First-principles data

CHC adlayer on the Al-terminated θ-CuAl2(001) surface, in-plane cell area 1.46 nm²
functional: r2SCAN+rVV10//rev-vdW-DF2
remark: not checked against measurements; the surface itself rearranges; lies above a mixture of thinner and denser layers in rev-vdW-DF2
average formation energy per adsorbate at a coverage of 4.1 nm⁻², relative to gas-phase CH4 and H2: 3.64 eV

an adlayer of CHC on Mo(110), 1.12 nm² cell
functional: RPBE//rev-vdW-DF2
remark: a forced packing, past saturation
average formation energy per adsorbate at a coverage of 8.0 nm⁻², relative to gas-phase CH4 and H2: 2.72 eV

CN adlayer on Si-terminated MnP-type RhSi(011) (b < a < c), in-plane cell area 1.58 nm²
functional: RPBE//rev-vdW-DF2
remark: not checked against measurements; the surface itself rearranges; lies above a mixture of thinner and denser layers in rev-vdW-DF2
average formation energy per adsorbate at a coverage of 8.8 nm⁻², relative to gas-phase CH4, NH3 and H2: 3.30 eV

an adlayer of atomic O on Si-terminated ZrSi2(021) (axes c < a < b), 0.92 nm² cell
functional: optB88-vdW//rev-vdW-DF2
remark: not checked against measurements; the surface itself rearranges; may be far too high, as forms that rebuild the surface were set aside
E_f per adsorbate at 15.3 nm⁻² (average, referenced to O2(g)): -3.92 eV
E_f per adsorbate at 17.5 nm⁻² (average, referenced to O2(g)): -3.92 eV

layer of adsorbed C5H7O2 on a Ru(10-15) slab, 1.69 nm² cell, acac: acetylacetonate
functional: r2SCAN+rVV10//rev-vdW-DF2
remark: not checked against measurements; a forced packing, past saturation
average formation energy per adsorbate at a coverage of 4.7 nm⁻², relative to gas-phase CH4, H2O and H2: 4.89 eV

an adlayer of (CH3)3CN on Si-terminated NbSi2(10-12), 2.05 nm² cell
functional: r2SCAN+rVV10//rev-vdW-DF2
remark: not checked against measurements; lies above a mixture of thinner and denser layers in rev-vdW-DF2
average formation energy per adsorbate at a coverage of 3.4 nm⁻², relative to gas-phase CH4, NH3 and H2: 2.36 eV

acac adlayer on Co/Si-terminated CoSi2(110), 1.62 nm² cell, acac: acetylacetonate
functional: rev-vdW-DF2
remark: not checked against measurements; the surface itself rearranges
average formation energy per adsorbate at a coverage of 4.9 nm⁻², relative to gas-phase CH4, H2O and H2: 5.10 eV

an adlayer of atomic N on Si/Ti-terminated C54-TiSi2(131) (axes a < b < c), 1.11 nm² cell
functional: optB88-vdW//rev-vdW-DF2
remark: not checked against measurements; the surface itself rearranges; lies above a mixture of thinner and denser layers in rev-vdW-DF2; may be far too high, as forms that rebuild the surface were set aside
E_f per adsorbate at 15.4 nm⁻² (average, referenced to N2(g)): -1.22 eV

layer of adsorbed CH3C on silicon-terminated NiSi2 (111), in-plane cell area 1.15 nm²
functional: r2SCAN+rVV10//rev-vdW-DF2
remark: not checked against measurements; the surface itself rearranges; lies above a mixture of thinner and denser layers in rev-vdW-DF2
average formation energy per adsorbate at a coverage of 3.5 nm⁻², relative to gas-phase CH4 and H2: 2.61 eV

SiF adlayer on the Co/Si-terminated CoSi(100) surface, in-plane cell area 1.17 nm²
functional: RPBE//rev-vdW-DF2
remark: not checked against measurements
average formation energy per adsorbate at a coverage of 0.9 nm⁻², relative to gas-phase HF, SiH4 and H2: -1.03 eV
average formation energy per adsorbate at a coverage of 3.4 nm⁻², relative to gas-phase HF, SiH4 and H2: -1.37 eV
average formation energy per adsorbate at a coverage of 5.1 nm⁻², relative to gas-phase HF, SiH4 and H2: -1.35 eV
average formation energy per adsorbate at a coverage of 6.8 nm⁻², relative to gas-phase HF, SiH4 and H2: -1.34 eV
average formation energy per adsorbate at a coverage of 8.5 nm⁻², relative to gas-phase HF, SiH4 and H2: -1.29 eV
average formation energy per adsorbate at a coverage of 10.2 nm⁻², relative to gas-phase HF, SiH4 and H2: -1.23 eV

an adlayer of atomic P on Si-terminated tetragonal MoSi2(112), 1.24 nm² cell
functional: rev-vdW-DF2
remark: not checked against measurements
average formation energy per adsorbate at a coverage of 0.8 nm⁻², relative to gas-phase PH3 and H2: -1.13 eV
average formation energy per adsorbate at a coverage of 2.4 nm⁻², relative to gas-phase PH3 and H2: -1.16 eV
average formation energy per adsorbate at a coverage of 4.8 nm⁻², relative to gas-phase PH3 and H2: -0.91 eV

an adlayer of atomic O on Cu(111), 0.9 nm² cell
functional: RPBE//rev-vdW-DF2
remark: the surface itself rearranges; at best metastable in rev-vdW-DF2; may be far too high, as forms that rebuild the surface were set aside
E_f per adsorbate at 10.0 nm⁻² (average, referenced to O2(g)): -0.88 eV
E_f per adsorbate at 13.3 nm⁻² (average, referenced to O2(g)): -0.08 eV

an adlayer of atomic N on Si-terminated PtSi(011) (axes b < a < c), 1.58 nm² cell
functional: r2SCAN+rVV10//rev-vdW-DF2
remark: not checked against measurements; the surface itself rearranges; may be far too high, as forms that rebuild the surface were set aside
E_f per adsorbate at 0.6 nm⁻² (average, referenced to N2(g)): 0.57 eV

CN adlayer on the Ni/Si-terminated NiSi(111) surface, in-plane cell area 1.16 nm²
functional: rev-vdW-DF2
remark: not checked against measurements; the surface itself rearranges
average formation energy per adsorbate at a coverage of 8.6 nm⁻², relative to gas-phase CH4, NH3 and H2: 2.67 eV
average formation energy per adsorbate at a coverage of 10.4 nm⁻², relative to gas-phase CH4, NH3 and H2: 2.92 eV

layer of adsorbed C5H7O2 on a Rh(211) slab, 1.78 nm² cell, acac: acetylacetonate
functional: optB88-vdW//rev-vdW-DF2
remark: not checked against measurements
average formation energy per adsorbate at a coverage of 0.6 nm⁻², relative to gas-phase CH4, H2O and H2: 3.47 eV
average formation energy per adsorbate at a coverage of 1.1 nm⁻², relative to gas-phase CH4, H2O and H2: 3.43 eV
average formation energy per adsorbate at a coverage of 1.7 nm⁻², relative to gas-phase CH4, H2O and H2: 3.46 eV
average formation energy per adsorbate at a coverage of 2.2 nm⁻², relative to gas-phase CH4, H2O and H2: 3.44 eV
average formation energy per adsorbate at a coverage of 2.8 nm⁻², relative to gas-phase CH4, H2O and H2: 3.79 eV
average formation energy per adsorbate at a coverage of 3.4 nm⁻², relative to gas-phase CH4, H2O and H2: 4.07 eV

NH2 adsorbate layer on the Al-terminated (110) surface of γ-TiAl, in-plane cell area 1.37 nm²
functional: rev-vdW-DF2
remark: not checked against measurements; at best metastable in rev-vdW-DF2; a forced packing, past saturation
average formation energy per adsorbate at a coverage of 17.5 nm⁻², relative to gas-phase NH3 and H2: -0.06 eV

layer of CH3O adsorbed on the scandium/silicon-terminated (010) facet of ScSi (indexed with c < a < b), in-plane cell area 1.16 nm²
functional: rev-vdW-DF2
remark: not checked against measurements; the program warned about an electronic state
average formation energy per adsorbate at a coverage of 4.3 nm⁻², relative to gas-phase CH4, H2O and H2: -0.71 eV
average formation energy per adsorbate at a coverage of 6.0 nm⁻², relative to gas-phase CH4, H2O and H2: -0.64 eV
average formation energy per adsorbate at a coverage of 6.9 nm⁻², relative to gas-phase CH4, H2O and H2: -0.61 eV

SiH3* adlayer on TiSi(210) (Si termination, b < c < a), in-plane cell area 0.97 nm²
functional: rev-vdW-DF2
remark: not checked against measurements
average formation energy per adsorbate at a coverage of 8.2 nm⁻², relative to gas-phase SiH4 and H2: -0.44 eV

atomic Al adsorbed on Al/Ni-terminated NiAl(110), in-plane cell area 0.94 nm²
functional: optB88-vdW//rev-vdW-DF2
remark: not checked against measurements; lies above a mixture of thinner and denser layers in rev-vdW-DF2
adlayer formation energy per adsorbate at 4.3/nm², with bulk Al as the reference state: -0.11 eV
adlayer formation energy per adsorbate at 6.4/nm², with bulk Al as the reference state: -0.19 eV
adlayer formation energy per adsorbate at 8.5/nm², with bulk Al as the reference state: -0.24 eV
adlayer formation energy per adsorbate at 10.7/nm², with bulk Al as the reference state: -0.28 eV

SiH adsorbed on Pt(111), in-plane cell area 1.29 nm²
functional: rev-vdW-DF2
remark: the surface itself rearranges; at best metastable in rev-vdW-DF2; may be far too high, as forms that rebuild the surface were set aside
average formation energy per adsorbate at a coverage of 9.3 nm⁻², relative to gas-phase SiH4 and H2: -1.68 eV
average formation energy per adsorbate at a coverage of 10.1 nm⁻², relative to gas-phase SiH4 and H2: -1.52 eV

adlayer of TiCp on N/Ti-terminated TiN(100), in-plane cell area 1.34 nm²
functional: optB88-vdW//rev-vdW-DF2
remark: not checked against measurements; lies above a mixture of thinner and denser layers in rev-vdW-DF2
average formation energy per adsorbed species at 1.5 per square nanometre, referred to solid titanium and the gases CH4 and H2: 4.43 eV

Cp-covered Al3Ti(110) surface terminated by Al, in-plane cell area 1.87 nm²
functional: RPBE//rev-vdW-DF2
remark: not checked against measurements
average formation energy per adsorbate at a coverage of 3.7 nm⁻², relative to gas-phase CH4 and H2: 6.97 eV
average formation energy per adsorbate at a coverage of 4.3 nm⁻², relative to gas-phase CH4 and H2: 7.06 eV
average formation energy per adsorbate at a coverage of 5.4 nm⁻², relative to gas-phase CH4 and H2: 7.66 eV

an adlayer of atomic C on Si/Ti-terminated Ti5Si3(0001), 1.44 nm² cell
functional: r2SCAN+rVV10//rev-vdW-DF2
remark: not checked against measurements; the surface itself rearranges; a forced packing, past saturation; run without spin, with rev-vdW-DF2's change with spin added
average formation energy per adsorbate at a coverage of 16.0 nm⁻², relative to gas-phase CH4 and H2: 1.60 eV

an adlayer of CHC on W(110), 1.14 nm² cell
functional: optB88-vdW//rev-vdW-DF2
remark: a forced packing, past saturation
average formation energy per adsorbate at a coverage of 7.9 nm⁻², relative to gas-phase CH4 and H2: 1.80 eV

an adlayer of CH on Si-terminated tetragonal WSi2(112), 1.24 nm² cell
functional: rev-vdW-DF2
remark: not checked against measurements
average formation energy per adsorbate at a coverage of 0.8 nm⁻², relative to gas-phase CH4 and H2: 0.76 eV
average formation energy per adsorbate at a coverage of 3.2 nm⁻², relative to gas-phase CH4 and H2: 0.85 eV
average formation energy per adsorbate at a coverage of 9.6 nm⁻², relative to gas-phase CH4 and H2: 1.26 eV

Si-terminated IrSi(011) bearing a SiH3 adlayer (axes b < a < c), in-plane cell area 1.57 nm²
functional: rev-vdW-DF2
remark: not checked against measurements; at best metastable in rev-vdW-DF2; lies above a mixture of thinner and denser layers in rev-vdW-DF2
average formation energy per adsorbate at a coverage of 8.3 nm⁻², relative to gas-phase SiH4 and H2: -0.74 eV

MeC(NMe)2 adsorbed on the Al/Co-terminated CoAl(110) surface, 1.6 nm² cell, Me-amd: N,N'-dimethylacetamidinate
functional: optB88-vdW//rev-vdW-DF2
remark: not checked against measurements; the program warned about an electronic state
average formation energy per adsorbate at a coverage of 1.3 nm⁻², relative to gas-phase CH4, NH3 and H2: 2.72 eV

I overlayer of adatoms on Si-terminated Mo5Si3(110), in-plane cell area 1.01 nm²
functional: r2SCAN+rVV10//rev-vdW-DF2
remark: not checked against measurements
E_f per adsorbate at 1.0 nm⁻² (average, referenced to I2(g)): -2.10 eV
E_f per adsorbate at 2.0 nm⁻² (average, referenced to I2(g)): -2.07 eV
E_f per adsorbate at 3.0 nm⁻² (average, referenced to I2(g)): -2.04 eV
E_f per adsorbate at 4.0 nm⁻² (average, referenced to I2(g)): -1.87 eV
E_f per adsorbate at 5.0 nm⁻² (average, referenced to I2(g)): -1.76 eV
E_f per adsorbate at 6.0 nm⁻² (average, referenced to I2(g)): -1.68 eV

NH(ads) layer on TaN(10-11) (ε phase, N-term.), in-plane cell area 1.12 nm²
functional: optB88-vdW//rev-vdW-DF2
remark: not checked against measurements
average formation energy per adsorbate at a coverage of 0.9 nm⁻², relative to gas-phase NH3 and H2: -1.73 eV
average formation energy per adsorbate at a coverage of 3.6 nm⁻², relative to gas-phase NH3 and H2: -1.67 eV
average formation energy per adsorbate at a coverage of 4.5 nm⁻², relative to gas-phase NH3 and H2: -1.40 eV
average formation energy per adsorbate at a coverage of 7.1 nm⁻², relative to gas-phase NH3 and H2: -0.90 eV
average formation energy per adsorbate at a coverage of 8.0 nm⁻², relative to gas-phase NH3 and H2: -0.65 eV

an adlayer of N(CH3)2 on Al-terminated Al3Ta(110), 1.4 nm² cell
functional: rev-vdW-DF2
remark: not checked against measurements
average formation energy per adsorbate at a coverage of 0.7 nm⁻², relative to gas-phase CH4, NH3 and H2: 0.61 eV
average formation energy per adsorbate at a coverage of 1.4 nm⁻², relative to gas-phase CH4, NH3 and H2: 0.63 eV
average formation energy per adsorbate at a coverage of 2.2 nm⁻², relative to gas-phase CH4, NH3 and H2: 0.69 eV
average formation energy per adsorbate at a coverage of 2.9 nm⁻², relative to gas-phase CH4, NH3 and H2: 0.73 eV
average formation energy per adsorbate at a coverage of 3.6 nm⁻², relative to gas-phase CH4, NH3 and H2: 0.79 eV
average formation energy per adsorbate at a coverage of 4.3 nm⁻², relative to gas-phase CH4, NH3 and H2: 0.87 eV

an adlayer of atomic F on Si-terminated Mo3Si(110), 1.35 nm² cell
functional: optB88-vdW//rev-vdW-DF2
remark: not checked against measurements
E_f per adsorbate at 0.7 nm⁻² (average, referenced to F2(g)): -3.97 eV
E_f per adsorbate at 3.0 nm⁻² (average, referenced to F2(g)): -3.94 eV
E_f per adsorbate at 5.9 nm⁻² (average, referenced to F2(g)): -3.90 eV

adlayer of RuCp on Al-terminated RuAl(100), in-plane cell area 1.07 nm²
functional: rev-vdW-DF2
remark: not checked against measurements; at best metastable in rev-vdW-DF2; a forced packing, past saturation
average formation energy per adsorbed species at 4.7 per square nanometre, referred to solid ruthenium and the gases CH4 and H2: 5.84 eV